Simulation summary

O vacancy with added 2 F near the interface of amorphous SiO2 on amorphous InGaZnO4 (model 2), z = 0.4 Å into amorphous SiO2, with z = 0 at interface 1 by HISS (remark: one site in one model; includes a wider rearrangement of the stack; not checked against measurements) → binding energy (positive if bound) relative to 2 free F atoms (charge 0 before and after) 9.77 eV, binding energy (positive if bound) relative to 2 free F atoms (Fermi level at the VBM of amorphous InGaZnO4) 5.55 eV, binding energy (positive if bound) relative to 2 free F atoms (Fermi level at mid-gap of amorphous InGaZnO4) 9.10 eV, binding energy (positive if bound) relative to 2 free F atoms (Fermi level at the CBM of amorphous InGaZnO4) 9.77 eV